DFT results

Formula & Space group & System & Method & Remark & Surface energy per unit area [J/m^2] \\
\hline
(001) SrNi4P2 surface & P42/mnm & film thickness 5.2 Å & PET-OMat-S (machine-learned potential) & - & 1.23 \\
(100) Sc2ZrAl5 surface & I4/mmm & film thickness 8.2 Å & DFT-HSE06 & doubtful: it includes the strain energy of another functional's geometry & 1.40 \\